Computed values

Calculations on an In atom (neighbours O at 2.02, 2.12 and 2.14 Å; H at 1.75 Å; nearest metal Zn at 2.97 Å; 1.75 Å from the defect) at an O vacancy holding one H (charge +1; as H on metal; the missing O was bonded to 2 In and 1 Zn; nearest metals In at 2.1 Å, Zn at 2.5 Å, In at 2.6 Å, Zn at 2.9 Å and Zn at 3.7 Å) in low-density amorphous InGaZnO$_4$ (4.75 g/cm³) with LAK ΔSCF on r2SCAN geometries (remark: not checked against measurements; a learned potential made the glass; without the cell's charged background, about 0.2 eV higher per unit of positive charge) yield a XPS chemical shift ΔE$_b$ of the In 3d level relative to its mean in the defect-free film of 0.51 eV.
Calculations on an O atom (of a hydroxyl; neighbours Ga at 1.88 Å (which has 4 O), Zn at 1.98 Å (4 O), Zn at 2.24 Å (5 O); H at 1.003 Å; 1.0 Å from the defect) at interstitial H (charge +1; as a hydroxyl; nearest metals Ga at 2.4 Å, Zn at 2.5 Å, Zn at 2.5 Å, Zn at 2.6 Å and Zn at 2.8 Å) in amorphous Ga-Zn oxide (Ga:Zn = 1:2) with HSE06 on r2SCAN geometries (remark: such values missed their lab check; a learned potential made the glass; includes a lasting rearrangement of the glass) yield an oxygen-17 quadrupolar coupling C_Q of -4.64 MHz and an asymmetry parameter of the nuclear quadrupole interaction of 0.84.
Calculations on the reaction GeH2* → Ge* + H2(g) (elimination from an adsorbed fragment; the group's H leaves with one of its own H atoms) bridging the two atoms of one dimer (Si and Si) on clean Si(001)-(2×1) apart from the reaction site (A = 2.36 nm² per surface cell) with rev-vdW-DF2//r2SCAN+rVV10 (remark: not checked against measurements) yield a reaction energy ΔE$_r$ to the isolated products of 0.62 eV.
With transition-state theory on ωB97M(2)//PBE0-D3(BJ), we obtain for the gas-phase reaction SiEt4 + H2O → SiEt3(OH) + C2H6 (remark: not checked against measurements; the barrier from the reactants' complex may be much higher) a log10 of the pseudo-first-order rate constant in s⁻¹ at 100 Pa of co-reactant and 200 °C of -21.0, a log10 of the pseudo-first-order rate constant in s⁻¹ at 100 Pa of co-reactant and 300 °C of -16.8 and a log10 of the pseudo-first-order rate constant in s⁻¹ at 100 Pa of co-reactant and 400 °C of -13.9.
Calculations on the etch step (*O)3Si(OH) + H2O(g) + NH3(g) → (*O)2Si(OH)2 + *OH + NH3(g) (H2O breaking the Si-O back bond, with NH3 as the proton's relay) on (101) surface of α-cristobalite SiO$_2$ with a single-silanol density of 4.9 nm⁻² (simulation cell of 1.63 nm²) with RPBE//r2SCAN+rVV10 (remark: r2SCAN+rVV10 missed its lab check on barriers; a better way to the gas may need less) yield a ΔE$_{overall}$ (maximum of later-state minus earlier-state energy, incl. desorption) of 1.49 eV.
With PBEsol on HSE06 geometries, we obtain for interstitial W in 4H-SiC [P63mc] (4H polytype, charge +1, spin 1/2, about C3v symmetry, nucleus: W with 6 C at 2.19 to 2.31 Å and 6 Si at 2.21 to 2.55 Å, part of the defect and with the most spin) a Voronoi spin population of the atom of 0.450 electrons.
Calculations on H at an interstitial site in a-Ga$_2$O$_3$ (model 4 (180 atoms/cell), Fermi level at E$_C$, reservoir ½H$_2$) with HSE06 (relaxed in HSE06) (remark: a learned potential made the glass; not checked against measurements; includes a lasting rearrangement of the glass) yield a minimum E$_{form}$ over sites (q = -1, hydroxyl next to 2 trapped electrons) of -0.25 eV.
With PBEsol on r2SCAN geometries, we obtain for Al substituting for Ta in amorphous Ta$_{39}$Al$_{14}$N$_{47}$ (average over sites) (remark: not checked against measurements; a learned potential made the glass; some hops don't start from their lowest state; sites were chosen for an easy hop of the host's atom) a solute–vacancy binding energy for an adjacent Ta vacancy (positive = attraction) of 0.06 eV, a ΔE‡ for the hop into a neighboring Ta vacancy of 0.32 eV and an activation energy offset from tantalum self-diffusion by vacancy hopping (migration energy difference minus vacancy binding energy) of -1.26 eV.
Calculations on O$_2$/GaN(0001) with OH and H$_2$O on the top-layer Ga atoms in a 3:1 ratio (intact molecule, surface coverage 0.95 nm^-2) with HSE06-D3//r2SCAN+rVV10 (remark: not checked against measurements; the slab has an unscreened polarization field; the surface is metastable, as it has a lower form) yield an adsorption energy, negative when adsorption is favourable of -0.10 eV.
With scalar-relativistic r2SCAN, we obtain for the scandium–palladium neutral-atom pair in isolation (lowest electronic state found, unrestricted calculation) a number of spin-up minus spin-down electrons with the atoms 0.6 Å apart of 3, a number of spin-up minus spin-down electrons with the atoms 0.7 Å apart of 1, a number of spin-up minus spin-down electrons with the atoms 0.8 Å apart of 1, a number of spin-up minus spin-down electrons with the atoms 0.9 Å apart of 1, a number of spin-up minus spin-down electrons with the atoms 1 Å apart of 1 and a number of spin-up minus spin-down electrons with the atoms 1.1 Å apart of 1.
Calculations on a Ga atom (neighbours O at 1.83, 1.84, 1.87 and 1.95 Å; nearest metal Zn at 2.81 Å; 4.54 Å from the defect) at an O vacancy (charge +1; the missing O was bonded to 1 In, 1 Ga and 2 Zn; nearest metals Ga at 1.9 Å, Zn at 1.9 Å, In at 2.1 Å, Zn at 2.4 Å and In at 3.3 Å) in amorphous mixed oxide of indium, gallium and zinc in the atomic proportions 1:1:2 with HSE06 on r2SCAN geometries (remark: a learned potential made the glass; it may ionize in a larger cell; this form is never the stable one in HSE06) yield a s-orbital spin population in the atom's PAW sphere of 0.005 electrons, a p contribution to the atom's net spin in its projector augmented-wave (PAW) sphere of 0.004 electrons and a d contribution to the atomic spin moment inside the PAW sphere of 0.000 electrons.
With RPBE on r2SCAN geometries, we obtain for germanium substituting for silicon (Ge$_\text{Si}$) in tetragonal MoSi$_2$ [#139] (rich conditions defined by equilibrium with the elemental solids or by vacancy formation energies falling to zero, other intermetallic or compound phases disregarded) (remark: not checked against measurements; may not be converged with the cell's size) a dissolution energy of Ge from bulk Ge (Mo-rich) of 0.01 eV and a dissolution energy of Ge from bulk Ge (Si-rich) of 0.70 eV.